First-principles data

crystal & space group & case & functional & remark & result \\
\hline
(110) tetragonal AgTi$_{2}$Zr$_{3}$ surface & P4/mmm & 10.8 Å film & r2SCAN+SOC & - & density of states within about 0.2 eV of the Fermi level 1.320 states/eV per atom \\
trigonal AlB$_{3}$Ga$_{2}$N$_{6}$ & P31m & - & PET-OMat-S (machine-learned potential) & - & longitudinal speed of sound in a polycrystal 9.374 km/s; transverse speed of sound in a polycrystal 5.241 km/s; elastic Debye temperature 846.1 K \\
(010) monoclinic Co$_{6}$FeGa$_{3}$ surface & P2$_{1}$/m & 8.0 Å film & DFT-r2SCAN & - & surface energy 1.91 J/m² \\
monoclinic B$_{3}$C$_{4}$Lu$_{4}$ & P2/m & neutral Lu vacancy defect ($\mathrm{v_{Lu}}$) (5-fold site), 44-atom cell & DFT-r2SCAN & - & density of states within about 0.4 eV of the Fermi level 0.216 states/eV per atom \\
monoclinic Al$_{10}$Cu$_{2}$Pt$_{3}$ & C2/m & - & BEEF-vdW & doubtful: the k-mesh, or the interpolation on it, may be too coarse & density of states within about 0.4 eV of the Fermi level 0.359 states/eV per atom \\
Pd5Al6 & C2/m & - & HISS & - & density of states within about 0.4 eV of the Fermi level 0.241 states/eV per atom \\
trigonal Ag$_{2}$Ge$_{2}$LaSr & P-3m1 & neutral Sr vacancy defect ($\mathrm{v_{Sr}}$), 24-atom cell & BEEF-vdW & - & density of states within about 0.4 eV of the Fermi level 0.733 states/eV per atom \\
rhombohedral GeLa$_{2}$MgO$_{6}$ & R-3 & In substitutional on Ge ($\mathrm{In_{Ge}}$), 1 in 4 & DD-RSH-CAM & - & calculated gap between filled and empty levels 0.000 eV; net spin moment of the cell 1 μB; largest spin moment on one atom 0.127 μB \\
(110) cubic CaSiSr surface & F-43m & 7.8 Å film & MS-PBEl & - & electron affinity 2.75 eV \\
Sn2SSe3 & P-1 & - & HSE06+D3 & - & calculated smallest direct gap 1.371 eV \\
(11-20) hexagonal C$_{3}$Ca$_{3}$Se surface & P-6m2 & 4.0 Å film & DFT-HSE06 & - & calculated band gap 1.52 eV \\
trigonal Au$_{7}$In$_{3}$ & P-3c1 & Cu substitutional on Au ($\mathrm{Cu_{Au}}$) (next to 7 Au and 3 In), 1 in 42 & DFT-r2SCAN & - & lattice constant a 12.38 Å; lattice constant c 8.632 Å; mean distance from the doped site to its 10 nearest neighbours 2.833 Å; change in volume per atom -0.413 % \\
demicheleite-(Cl) (BiClS) & - & Mg substitutional on Bi ($\mathrm{Mg_{Bi}}$), 25% Mg & rev-vdW-DF2 & doubtful: the moment doesn't fit the electron count, so bands are partly filled on this k-mesh & net spin moment of the cell 0.666 μB; largest spin moment on one atom 0.218 μB \\
orthorhombic ordered Zr$_{0.5}$Ti$_{0.5}$TaSi$_{4}$ & Pmm2 & Pb substitutional on Ti ($\mathrm{Pb_{Ti}}$), 1 in 4 & DFT-PBEsol & - & substitution energy 6.10 eV \\
LiTl & Pm-3m & (110) surface, 12.1 Å film & r2SCAN+SOC & doubtful & density of states within about 0.2 eV of the Fermi level 0.307 states/eV per atom \\
(010) orthorhombic CoNi$_{3}$Si$_{4}$ surface & Pmc2$_{1}$ & 11.3 Å film & BLYP & doubtful: it includes the strain energy of another functional's geometry & surface energy 2.18 J/m² \\
cubic AgPd$_{4}$Sn & F-43m & - & PBEsol+DMFT & - & largest lasting moment of a d shell in the paramagnet 0.045 μB; largest instantaneous moment of a d shell 0.674 μB; mass enhancement of the quasiparticles 1.073 \\
rhombohedral Ag$_{4}$Al$_{3}$ & R3 & - & DFT-PBEsol & - & density of states within about 0.4 eV of the Fermi level 0.307 states/eV per atom \\
orthorhombic CdO$_{6}$PtRh$_{2}$ & Cmmm & neutral Rh vacancy defect ($\mathrm{v_{Rh}}$), 30-atom cell & r2SCAN+D3(BJ)-ATM & - & density of states within about 0.4 eV of the Fermi level 0.676 states/eV per atom \\
I$_{2}$PdTe & - & S substitutional on I ($\mathrm{S_{I}}$) (2-fold site) in a sheet, 12.5% S & DFT-HSE06 & doubtful & work function 6.24 eV \\
(110) tetragonal Ni$_{8}$Ru surface & I4/mmm & 10.5 Å film & DFT-PBEsol & - & work function 5.01 eV \\
monoclinic ordered Sn$_{0.2}$Ge$_{0.4}$Si$_{0.4}$ & C2/m & - & DFT (LDA) & doubtful: it includes the strain energy of another functional's geometry & formation energy 0.07 eV per atom \\
cubic PtSbSe & P2$_{1}$3 & Bi substitutional on Sb ($\mathrm{Bi_{Sb}}$), 1 in 16 & DFT-r2SCAN & - & density of states within about 0.4 eV of the Fermi level 0.395 states/eV per atom \\
Ni$_{2}$W & - & (110)-oriented slab, about 11 Å thick ({111} on the underlying cubic axes), with Pd for the outermost Ni & AM05 & - & calculated band gap 0.00 eV \\
tetragonal O$_{4}$V$_{2}$Zn & - & P substitutional on Zn ($\mathrm{P_{Zn}}$), 1 in 4 & DFT-HSE06 & not the ground state; doubtful: it includes the strain energy of another functional's geometry & substitution energy 2.85 eV \\
In4Al4S7I & P1 & middle pair & DFT (LDA) & doubtful: it includes the strain energy of another functional's geometry & interaction energy of the pair (negative for attraction) 1.009 eV \\
(100) monoclinic B$_{2}$CS$_{3}$Zr$_{6}$ surface & C2/m & 15.0 Å film & DFT-HSE06 & - & work function 3.56 eV \\
CrP2 & - & (100) film, about 7 Å thick & DFT-HSE06 & - & calculated band gap 0.00 eV \\
SrHN & Pnma & (010) surface, 9.7 Å film & DFT-HSE06 & - & ionization potential 3.24 eV \\
(101) tetragonal AsHf$_{4}$Ir surface & P4/mcc & 6.3 Å film & DFT-PBEsol & - & density of states within about 0.2 eV of the Fermi level 0.941 states/eV per atom \\
tetragonal Al$_{4}$CoNiRu$_{2}$ & P4/mmm & Ir substitutional on Ru ($\mathrm{Ir_{Ru}}$) (site 1 of 2), 1 in 8 & DFT-PBEsol & - & substitution energy -0.50 eV \\
GaAl5As3Sb3 & P3m1 & Si substituting for As (next to 3 Al and 1 Ga), 1 in 12 & DFT-HSE06 & - & substitution energy 2.03 eV \\